Calculated properties

Compound	Symmetry	Case	Theory	Result
(100)-oriented WCo2Ni surface	I4/mmm, No. 139	9.0 Å film	PET-OMat-S (machine-learned potential)	γ_surf 2.95 J/m2
Sc6MnAs2	P-62m, No. 189	neutral H interstitial defect, 27-atom cell	HSE	density of electronic states g(E) within roughly 0.4 eV on either side of the Fermi level 0.594 states/eV per atom
UBC	Cmcm, No. 63	neutral H interstitial defect, 24-atom cell	HSE	density of electronic states g(E) within roughly 0.4 eV on either side of the Fermi level 0.633 states/eV per atom
Cs4TlBi3	Pmm2	neutral Tl vacancy, 32-atom cell	HSE	density of electronic states g(E) within roughly 0.4 eV on either side of the Fermi level 0.351 states/eV per atom